Computed values

- beta-SnS (Cmcm, No. 63): r2SCAN+rVV10 E − E(Pnma) 20.68 meV/atom
- MoMnCN (P-6m2, No. 187): SevenNet-0 (machine-learned potential) ΔH<sub>f</sub> -0.14 eV per atom